crystal	symmetry	system	method	remark	result	experimental value
TiCo₂Mn	Fm3̄m, cubic	-	DFT (LDA)	-	calculated band gap 0.00 eV	-
In2AlSb2As	P3m1	-	DFT-PBEsol	-	atomic volume 30.6 Å³/atom	-
InBi	-	(100)-cut slab, thickness ~10 Å, As replacing the outermost Bi atoms	DFT-PBEsol	-	E_vac − EF 4.31 eV	-
dhcp Al	-	(0001)-oriented surface, 11.7-Å-thick slab	DFT-PBEsol	-	DOS near EF (about ±0.2 eV) 0.438 states/eV per atom	-
NaZnAs	P4/nmm, tetragonal	(100)-oriented surface, 10.3-Å-thick slab	PBE+D3(BJ)	-	EA 3.46 eV	-
L11 PtCo	R3̄m, rhombohedral	(112̄0)-oriented surface, 5.4-Å-thick slab	DFT-PBE	-	total magnetic moment per atom 1.16 μB/atom	-
Ta	Im-3m	(110) surface, 11.6 Å film	DFT-PBE	-	E_surf 2.35 J m⁻²	Ta (Im-3m): mean surface energy 2.5 J/m² (solid-vapor, at the melting point)
ZrTiO₄	P2₁, monoclinic	(100)-oriented surface, 9.9-Å-thick slab	DFT-PBE	-	E_surf 1.12 J m⁻²	-
SiSn	F-43m	(110) surface, 6.4 Å film, hydrogen-capped	DFT-PBEsol	-	EA 3.27 eV	-
inverse Heusler Mn₂CoSi	-	(110)-oriented surface, 7.9-Å-thick slab	DFT-PBE	doubtful	DOS near EF (about ±0.2 eV) 0.834 states/eV per atom; electron spin polarization in an energy window around EF 5.64 %; maximum site-projected spin moment 3.018 μB	-
In₂SeS	P6₃mc, hexagonal	2D slab, 2-layer-thick film	DFT-r2SCAN	doubtful	EA 4.65 eV	-
Ba₂Pd₄P₂SbAs	I4mm, tetragonal	-	DFT-PBE	-	calculated density 6.956 g/cm³; mean NN distance 2.688 Å; lattice constant a 6.212 Å; lattice parameter c 11.87 Å; mean nearest-neighbour (NN) distance of arsenic for a coordination number of 5 2.611 Å; mean nearest-neighbour (NN) distance of antimony for a coordination number of 5 2.731 Å	-
NiSi	Pmmn, orthorhombic	(110)-oriented surface, 11.0-Å-thick slab	DFT-PBE	doubtful: it includes the strain energy of another functional's geometry	E_surf 0.82 J m⁻²	-
LaCuOSe	P4/nmm, tetragonal	titanium dopant on a lanthanum site (Ti(La)), substitution level 1/8	RPBE	doubtful: it includes the strain energy of another functional's geometry	substitution energy E_sub 2.71 eV	-
In₂AlN₃	Cmc2₁, orthorhombic	-	DFT-PBE	-	atomic volume 14.0 Å³/atom	-
La₂Si₂O₇	P2₁/m, monoclinic	chlorine dopant on an oxygen site (Cl(O)) (site 4 of 5), substitution level 1/28	DFT-r2SCAN	doubtful	substitution energy E_sub 5.71 eV	-
HfZrCN	R3m, rhombohedral	neutral hafnium-on-zirconium antisite defect (Hf(Zr)), 28-site supercell, all Δμ = 0 relative to the elemental phases	MACE-MPA-0 (machine-learned potential)	-	formation energy -0.23 eV	-
Bi₃SbSTe₅	P1, triclinic	neutral oxygen at an interstitial site (Oᵢ), cell size N_atoms = 30	PBE+D3	-	calculated largest gap near EF 0.264 eV; calculated E_LUMO − E_HOMO 0.264 eV	-
Zr₃RuW₂Si₃	Amm2, orthorhombic	-	DFT-r2SCAN	-	DOS near EF (about ±0.2 eV) 0.497 states/eV per atom	-
Hf₃CoNiSi₃	Cmc2₁, orthorhombic	-	r2SCAN+rVV10	-	E_f -0.88 eV per atom	-
In₂GaAlN₄	Cm, monoclinic	(010)-oriented surface, 5.0-Å-thick slab	PET-OMAD-S (machine-learned potential)	-	E_surf 1.67 J m⁻²	-
Pb₅Se₃Te₂	C2/m, monoclinic	(100)-oriented surface, 19.1-Å-thick slab	DFT-PBEsol	-	EA 4.11 eV	-
Zr₃WTiC₅	R3m, rhombohedral	-	DFT-r2SCAN	-	DOS near EF (about ±0.4 eV) 0.223 states/eV per atom	-
beta-GaN	-	neutral nitrogen vacancy (V(N)), cell size N_atoms = 32	DFT-PBE	-	average nearest-neighbor outward relaxation at the defect site -0.037 Å; maximum atomic displacement in the host lattice 0.037 Å	-